First-principles data

Mg₃Cd₂ZnTe₆ (P4̄m2), neutral Va_Cd, 48-atom supercell; DFT-PBEsol (remark: doubtful); total magnetic moment per cell 0.213 Bohr magnetons; maximum site-projected spin moment 0.058 Bohr magnetons
InGa₇P₈ (R3m), C_P (site 3 of 8), on 1 of 24 sublattice sites; r²SCAN+D3(BJ)-ATM+SOC; theoretical widest gap in the density of states around EF 1.407 eV; theoretical gap between the highest occupied and lowest unoccupied levels 0.000 eV
Fe5RhPt2 (I4/mmm); DFT-PBEsol; cell length a 5.271 Å; c 7.316 Å
TaNbSi, (110)-oriented film, t_film ≈ 9 Å, surface ∥ parent {112}_tet, Zr replacing the outermost Ta; DFT-r2SCAN; theoretical band gap Eg 0.0 eV
Mn₂FeGa (Fm3̄m), (110) surface, 8.2 Å slab; HSE12; theoretical band gap Eg 0.0 eV
GdRhSi (Pnma), (110) surface, 3.7 Å film; DFT-r2SCAN; magnetic moment per atom 2.4 μB/atom
Bi₄STeSe₄ (Cm); PET-MAD-S 1.6+D3(BJ) (machine-learned potential); arithmetic mean of the Voigt and Reuss shear moduli 18.50 GPa; E_Hill 47.01 GPa; highest zone-center phonon frequency of the computed cell 222.8 cm-1; mixing enthalpy with respect to Cm Bi₄STe₅ and Cm Bi₄SSe₅ -6.298 meV atom⁻¹; Poisson's ratio from the Hill-averaged bulk and shear moduli 0.270
Hf₅TiC₃N₃ (P3m1), O_N (site 2 of 3), on 1 of 9 sublattice sites; DFT-PBEsol; average DOS within approximately ±0.4 eV of the Fermi level 0.253 states/eV per atom
OsO2Cl2, F substituting for Cl in a sheet, 1 in 8; DFT (LDA); average DOS within approximately ±0.4 eV of the Fermi level 0.687 states/eV per atom
Zr₂Sn (P4/nmm), (100) surface, 8.1 Å slab; DFT-PBEsol; E_surf 1.9 J m-2
MgZnO2 (P3m1), neutral O vacancy (site 6 of 6), 36-atom cell; PBE0@PBE; theoretical widest gap in the density of states around EF 3.090 eV; theoretical gap between the highest occupied and lowest unoccupied levels 3.090 eV; vs measured: Mg0.5Zn0.5O (alloy): band gap = 4.5 eV (film, metastable solid solution)
ZrP2O6F2 (P-3m1), sheet, 3 layers; HSE06+D3; theoretical lowest direct band-gap energy E_dir 6.120 eV
Zr3Ti4As4 (Immm), neutral Ti-on-As antisite (9-fold site), 33-atom cell; DFT-PBEsol; average DOS within approximately ±0.4 eV of the Fermi level 0.735 states/eV per atom
ScZrCoZn (F4̄3m); PBEsol+DMFT; max. long-lived d moment (PM state) 0.390 Bohr magnetons; max. d-shell μ_inst 1.511 Bohr magnetons
K₂IrBr₆ (C2/m), (001) surface, 17.8 Å slab; DFT (LDA); average DOS within approximately ±0.2 eV of the Fermi level 0.926 states/eV per atom; spin polarization around the Fermi energy -16.54 %; maximum site-projected spin moment 0.337 Bohr magnetons
Pt5SnSb (P4/mmm), Pb substituting for Sb, 1 in 4; DFT-PBEsol; average DOS within approximately ±0.4 eV of the Fermi level 0.362 states/eV per atom
Ni₅Ge (Cmmm), (010) surface, 20.7 Å slab; DFT-HSE06 (remark: doubtful: the cells may be in different spin or electronic states, so their differences needn't come from the stated change); work function Φ 4.4 eV
Au₂Cu₃In (P6̄2m), (101̄0) surface, 8.5 Å slab; r²SCAN+SOC (remark: doubtful: it includes the strain energy of another functional's geometry); E_surf 1.1 J m-2
Hf₅ZrCo₄ (P4/mmm), (110) surface, 4.4 Å slab; DFT-PBEsol; average DOS within approximately ±0.2 eV of the Fermi level 0.925 states/eV per atom; maximum site-projected spin moment 0.000 Bohr magnetons
GaB₂As₂Sb (Imm2), (100) surface, 7.1 Å slab; DFT-PBEsol; EA 4.5 eV
BaH₂Ni₃V₂O₁₀ (R3̄m); DFT-PBEsol (remark: not the ground state); maximum site-projected spin moment 1.509 Bohr magnetons
Ba₃La₆Co₂Cu (P3̄1m); PET-OMat-S (machine-learned potential); enthalpy of formation 0.0 eV per atom
Ba2LaHfO6 (C2/m), neutral Hf-on-Ba antisite, 30-atom cell; AM05; average DOS within approximately ±0.4 eV of the Fermi level 0.634 states/eV per atom
1T-VSe₂ (P3̄m1), Nb_V, on 1 of 9 sublattice sites; r²SCAN+D3(BJ); cell length a 3.430 Å; c 6.077 Å; mean dopant-site bond length (CN = 6) 2.561 Å; relative change in volume per atom 1.740 %